Computed values

MgNi2Be (space group P4/mmm) by DFT (r2SCAN) => net moment 0.00 μB per atom
MgZnTiO₄ (space group No. 74) by DFT (r2SCAN) => density 4.50 g/cm³, energy above competing phases 10 meV/atom, cohesive energy 5.52 eV/atom
GdPt₂Ge₂ (space group No. 139) by DFT (r2SCAN) => volume 18.7 Å³ per atom
CaCO₃ (calcium carbonate) (space group No. 11) by DFT (r2SCAN) => density 2.87 g/cm³, energy above competing phases 19 meV/atom, cohesive energy 6.06 eV/atom [experimental value: CaCO3 (R-3c): cohesive energy 2849.3 kJ/mol (298 K, enthalpy of atomisation at 298.15 K); CaCO3 (calcite, R-3c): density 2.72 g/cm³]
LiSbO3 (space group C2/m) by r²SCAN+U => net moment 0.00 μB per atom
Ba₂LuPaO₆ (space group No. 87) by hybrid DFT (HSE06) => theoretical band gap 5.34 eV
Hf₅Ni₈Ga₃ (space group No. 221) by DFT (PBE) => net moment 0.00 μB per atom
CaFeTc2O6 (space group P42/nmc) by r²SCAN+U => largest atomic moment 3.41 μB, magnetisation 0.00 T, lead of parallel spins over the best other order -163 meV per magnetic atom
Fe₂GaB₂ (space group No. 65) by DFT (r2SCAN) => energy of formation -0.14 eV per atom
BaHfN2 (space group P4/nmm), (100) surface, against: water by band alignment (HSE06, as a correction to r²SCAN) => margin for making hydrogen at pH 7 by HSE06 3.07 eV, margin for making oxygen at pH 7 by HSE06 -1.99 eV, limiting margin for splitting neutral water by HSE06 -1.99 eV
Na₂Cr₂O₇ (sodium dichromate(VI)) (space group No. 162) by DFT (PBE) => net moment 0.00 μB per atom
Zn₂In₂S₅ (space group No. 186) by r²SCAN+rVV10 => density 4.41 g/cm³, energy above competing phases 85 meV/atom, cohesive energy 3.45 eV/atom